Calculated properties

| formula | space group | functional | remark | result |
|---|---|---|---|---|
| Ca<sub>4</sub>GeTe<sub>5</sub> | I4 | DFT (r2SCAN) | doubtful: two programs disagree under PBEsol | optical constant n at 589 nm 3.401 |
| InAg6Al | P4/mmm | TPSS | doubtful | optical constant n at 589 nm 1.083 |
| VMnNiGa | F-43m | DFT (PBEsol) | doubtful: two programs disagree under PBEsol | optical constant n at 589 nm 5.121; k (589 nm) 3.612 |
| Se<sub>2</sub>O | C2 | EV93 | doubtful | optical constant n at 589 nm 4.346 |